{"compound": "vanadium (V)", "space_group": "Im-3m", "system": "O diffusing interstitially", "method": "r²SCAN+rVV10 + harmonic transition-state theory on rescaled r²SCAN geometries and vibrations", "remark": "the same calculation in r2SCAN missed its lab check on diffusivities; run without spin, though r2SCAN would give the crystal moments", "log₁₀ D (D in m²/s) at 100 °C": -24.7, "log₁₀ D (D in m²/s) at 400 °C": -16.7, "log₁₀ D (D in m²/s) at 800 °C": -13.0, "Arrhenius activation energy Ea of diffusion at 400 °C [eV]": 1.33, "log10 D0 (D0 in m²/s, T = 400 °C)": -6.7}
{"compound": "gallium zinc oxide (amorphous, 1 Ga per 5 Zn)", "system": "O atom (neighbours Ga at 1.88 Å (which has 4 O), Zn at 1.96 Å (4 O), Zn at 2.09 Å (4 O), Zn at 2.18 Å (4 O); 2.66 Å from the defect) at an O vacancy (charge +2; the missing O was bonded to 1 Ga and 2 Zn; nearest metals Zn at 2.3 Å, Zn at 2.6 Å, Zn at 2.7 Å, Zn at 2.7 Å and Ga at 3.1 Å)", "method": "HSE06 on r²SCAN geometries", "remark": "such values missed their lab check; a learned potential made the glass; includes a lasting rearrangement of the glass", "¹⁷O QCC (C_Q) [MHz]": 3.88, "quadrupolar asymmetry parameter ηQ": 0.21}
{"compound": "monoclinic hafnium oxide", "system": "Cu-on-Hf substitution (Cu_{Hf}), net spin 1 μB at charge 0 and 2 μB at charge -1, in a metastable form at charge -1", "method": "DFT-r2SCAN", "remark": "the same atoms are lower as another defect; a lower electronic state was found; such energies were too low in their lab check", "vertical photoluminescence energy for electron capture at charge 0 [eV]": 2.65}
{"compound": "3C-silicon carbide", "system": "Hf-on-Si substitution (Hf_{Si}), neutral, 1e20 defects/cm³", "method": "r²SCAN + T-matrix and Boltzmann transport", "remark": "this method missed its lab check", "mean defect scattering rate of 2 THz phonons [ns⁻¹]": 4.3, "mean defect scattering rate of 3 THz phonons [ns⁻¹]": 120, "mean defect scattering rate of 4 THz phonons [ns⁻¹]": 680, "mean defect scattering rate of 6 THz phonons [ns⁻¹]": 91, "mean defect scattering rate of 8 THz phonons [ns⁻¹]": 85, "mean defect scattering rate of 12 THz phonons [ns⁻¹]": 67}
{"compound": "methylated amorphous SiO2 with 2.8 Si-CH3/nm² and 1.4 OH/nm² (model of SiOCH)", "system": "reaction C-H* + RuO4 → C-(RuO4·H)* at a full inhibitor layer of HCOOH (bound by HCOOH + OH* → CHO2* + H2O; 1.4 per nm²), less one molecule per cell,, 1.45 nm² cell", "method": "r²SCAN+rVV10", "remark": "one patch of a glass that a learned potential made; the slab may have a lower form", "interatomic distance between the reacting hydrogen and oxygen atoms at the transition state [Å]": 1.12, "interatomic distance between the reacting oxygen and carbon atoms at the transition state [Å]": 2.31, "interatomic distance between the reacting carbon and hydrogen atoms at the transition state [Å]": 1.48}
{"compound": "gaseous RuO2I2", "system": "name: diiododioxoruthenium", "method": "ωB97M-V//ωB97X-D3(BJ)", "remark": "not checked against measurements; unsure, as CCSD(T) disagrees; probably a little low, as the bonds to iodine come out too short", "EA_vert [eV]": 3.00, "anion VDE [eV]": 3.66}
{"compound": "zinc-blende gallium arsenide", "space_group": "F-43m", "system": "complex of an As vacancy and a N-on-As substitution (V_{As}–N_{As}), in the lowest form on its migration path", "method": "DFT-PBEsol", "remark": "a rival form or path lies close; the same calculation in r2SCAN missed its lab check", "Ω_rel for q = +1 with EF at the valence-band maximum [Å3]": -37.4, "relaxation volume for q = +1, EF at the CBM [Å3]": -20.2}
{"compound": "gas-phase reaction Ti(NMe2)3 → Ti(NMe2)2 + NMe2", "method": "a collision-limit estimate on r²SCAN-D4//PBE0-D3(BJ)", "remark": "not checked against measurements", "upper-limit estimate of log10(k∞ / s⁻¹) at T = 200 °C": -16.6, "upper-limit estimate of log10(k∞ / s⁻¹) at T = 300 °C": -10.3, "upper-limit estimate of log10(k∞ / s⁻¹) at T = 400 °C": -5.9}
{"compound": "tetragonal rutile tin dioxide", "system": "Rh-on-Sn substitution (Rh_{Sn})", "method": "DD-RSH-CAM", "free-to-bound emission linewidth at 300 K (electron capture in charge state +1) [eV]": 0.59}
{"compound": "shorted FeCAP made of (001)-oriented Pca21 HfO2 and Ir(111) electrodes", "system": "8 cation planes thick, fcc Ir strained to fit the film, abrupt single-domain model, polarization counted from cubic fluorite", "method": "r²SCAN+rVV10", "remark": "not checked against measurements", "average out-of-plane polar displacement of cations relative to anions in the bulk [Å]": 0.29}
{"compound": "hydroxylated m-ZrO2(-111) slab carrying 4.5 bridging OH per nm²", "system": "reaction OH* + aniline → NHPh* + H2O, 1.33 nm² cell, gas at 10 Pa", "method": "transition-state theory on r²SCAN+rVV10", "remark": "not checked against measurements", "−kB d ln k_des/d(1/T) of the gaseous product at 250 °C [eV]": 1.17, "log10(ν_des / s⁻¹) of the gaseous product at 250 °C": 16.9, "log10 of the rate coefficient for desorption of the gaseous product in s⁻¹ at 250 °C": 5.5}
{"compound": "TiO2:La (rutile, 2 La_Ti + 1 V_O in 16 f.u.)", "system": "lowest arrangement found, stress-free, space group P1, the ideal rutile cell's axes a ≤ b", "method": "PBEsol on r²SCAN+rVV10 geometries", "remark": "this method missed its lab check; the rutile cell is partly reconstructed; the rutile cell can't hold a distortion that may lower it", "optical dielectric constant along the a axis": 6.04, "ε∞ along b": 6.07, "ε∞ (E ∥ c)": 6.83}
{"compound": "gaseous InF3(py)⁻", "system": "doublet, anion of: trifluoro(pyridine)indium", "method": "ωB97X-D3(BJ)", "net Hirshfeld charge on the In atom [e]": 0.72, "partial charge per F atom (Hirshfeld) [e]": -0.42, "Hirshfeld charge on the pyridine ligand [e]": -0.46, "Hirshfeld ρs(In)": 0.02, "Hirshfeld spin population ρ_spin of each F": 0.00, "Hirshfeld spin population on the pyridine ligand": 0.98}
{"compound": "cluster of 4 Pd atoms on a 1L h-BN sheet", "system": "lowest form found, unreacted with the surface", "method": "HSE06+D3(BJ)//r²SCAN+rVV10", "remark": "the same calculation in r2SCAN+rVV10 missed its lab check", "per-atom dissociation energy of the supported cluster into isolated adatoms [eV]": 0.77, "E_bind per atom, free-atom reference (positive = stable) [eV]": 1.74, "energy to split into supported clusters of 2 and 2 atoms [eV]": 2.38}
{"compound": "the aqueous cleavage of the Si-N bond of Si(NH2)2F-NH2 (a cluster model of silicon nitride) by H3PO4", "system": "3 further explicit waters, etchant at 1 mol/L, associative path", "method": "ωB97M-V/C-PCM//B3LYP-D4", "remark": "this method missed its lab check; in ωB97M-V/SMD it lies below a neighboring minimum, so is no barrier from that side", "Gibbs free energy of the fourth transition state (H transfer) relative to the separated reactants at 25 °C [kJ/mol]": -38.7}
{"compound": "fluorine-modified α-Al2O3(0001) (7.3 O/nm² of the bare surface replaced, each by 2 F)", "system": "reaction O(surface) + F2(g) → 2 F(surface) + 1/2 O2(g), 1.37 nm² cell", "method": "rev-vdW-DF2//r²SCAN+rVV10", "remark": "not checked against measurements; a rebuilt layer, which a real surface needn't reach", "mean reaction energy between zero coverage and this coverage [eV]": -5.14}